Compound  Space group  System  Functional  Remark  κ<sub>L</sub> at 300 K with 1 × 10¹⁷ defects/cm³ [W m-1 K-1]  κ<sub>lat</sub>(300 K) at a defect concentration of 1×10¹⁸ cm⁻³ [W m-1 K-1]  Phonon contribution to the thermal conductivity at 300 K with 1 × 10¹⁹ defects per cm³ [W m-1 K-1]  κ<sub>latt</sub>(300 K) at a defect concentration of 1×10²⁰ cm⁻³ [W m-1 K-1]
3C-SiC  F-43m  Ca<sub>C</sub> defect, charge +3, 1 unpaired electron, Ca relaxed off the site, no free-carrier scattering  r2SCAN + T-matrix and Boltzmann transport  this method missed its lab check on dopants that give free carriers; the defect's scattering is probably a little low; leaves out scattering by the defect's spin or reorientation; may not be converged in the phonon mesh  502  480  371  182